Compound & Space group & System & Functional & Remark & Result \\
\hline
RuRhCo2 & Cmmm & +0.8% biaxial strain in the (001) plane & r2SCAN+rVV10 & doubtful & energy relative to the unstrained structure 1.767 meV per atom; mean in-plane normal stress in the tension-positive convention 2.912 GPa \\
Pb2SSe & - & sheet, -2% uniaxial strain in its plane, at right angles to a shortest lattice vector & DFT-r2SCAN & - & energy relative to the unstrained structure 1.443 meV per atom; uniaxial stress (tension positive) -0.504 N/m \\